Calculated properties

| formula | symmetry | system | theory | remark | E_surf [J/m²] | experiment |
|---|---|---|---|---|---|---|
| Ce2N2Se | P-3m1, no. 164 | (11-20) slab, thickness t = 7.8 Å | PBEsol+D3(BJ)+U | doubtful: it includes the strain energy of another functional's geometry | 1.61 | - |
| Au2Cu3 | R-3m, no. 166 | (0001) slab, thickness t = 14.3 Å | HSE12 | doubtful: it includes the strain energy of another functional's geometry | 1.18 | Cu0.6Au0.4 (alloy): mean surface energy = 0.93 J/m² (1123 K) |
| Fe4CoSi | P4/mmm, no. 123 | (101) slab, thickness t = 10.6 Å | HISS | doubtful: it includes the strain energy of another functional's geometry | 1.86 | - |
| ThPd2Ge2 | I4/mmm, no. 139 | (100) slab, thickness t = 6.4 Å | MACE-MPA-0 (machine-learned potential) | - | 1.24 | - |